Calculated properties

[DFT-HSE06] cassiterite (SnO2), (Nb_Sn + Al_Sn) complex, charge +1, spin 1/2, about Cs symmetry, nucleus: Sn with 6 O at 2.05 to 2.10 Å, 4.63 Å from the atom with the most spin, mean of 2 alike (remark: the isotropic part lacks core polarization): smallest-magnitude ¹¹⁹Sn A-tensor principal component = 25.6 MHz, ¹¹⁹Sn hyperfine A-tensor eigenvalue with the second-largest absolute value = 30.3 MHz, A(¹¹⁹Sn) principal value (largest in magnitude) = 30.4 MHz